{"formula": "CaZr2TeO8", "sg": "Cmmm, #65", "case": "-1.5% biaxial strain in the (001) plane", "xc": "HSE06", "theoretical energy band gap [eV]": 4.25}
{"formula": "BaB2GeO6", "sg": "R-3", "case": "+1.5% uniaxial strain along [0001], other dimensions held", "xc": "TM", "theoretical energy band gap [eV]": 4.34}
{"formula": "TaNb2W3", "sg": "P2/m, #10", "xc": "rev-vdW-DF2", "theoretical energy band gap [eV]": 0.00}
{"formula": "MgZnP", "sg": "C2/m, #12", "xc": "r2SCAN0", "theoretical energy band gap [eV]": 1.25}
{"formula": "VMn3Ga2C2", "sg": "P3m1, #156", "xc": "LDA", "theoretical energy band gap [eV]": 0.00}
{"formula": "CuCoP", "sg": "F-43m, #216", "xc": "HSE06", "theoretical energy band gap [eV]": 0.00}
{"formula": "BiSb7", "sg": "R3m", "xc": "HSE06", "theoretical energy band gap [eV]": 0.00}
{"formula": "SnB2TiO6", "sg": "R-3", "case": "+1.6% biaxial strain in the (11-20) plane, other dimensions held", "xc": "HISS", "theoretical energy band gap [eV]": 3.86}
{"formula": "TaNbTi2C3", "sg": "R3m, #160", "xc": "r2SCAN", "theoretical energy band gap [eV]": 0.00}
{"formula": "NaCl-type silver monoiodide", "xc": "HSE06", "theoretical energy band gap [eV]": 1.61, "experimental value": "AgI (cubic): band gap = 2.8 eV"}
{"formula": "Pb2Sn2HgSe5", "sg": "Cm, #8", "xc": "r2SCAN", "theoretical energy band gap [eV]": 0.65}
{"formula": "Pb2SnZnSe4", "sg": "Pm", "case": "on the lattice of Pb2SnZnS4", "xc": "TASK", "theoretical energy band gap [eV]": 1.50}